a-InGaZnO4, O atom (neighbours In at 2.10 Å (which has 5 O), In at 2.12 Å (5 O), In at 2.13 Å (5 O); 2.85 Å from the defect) at an O vacancy (charge +2; the missing O was bonded to 1 In, 1 Ga and 1 Zn; nearest metals Zn at 2.3 Å, In at 2.6 Å, Ga at 2.7 Å, Zn at 3.2 Å and In at 3.4 Å) by LAK ΔSCF on r2SCAN geometries (remark: not checked against measurements; a learned potential made the glass; without the cell's charged background, about 0.2 eV higher per unit of positive charge) -> O 1s binding energy relative to the average for oxygen in the defect-free film 0.14 eV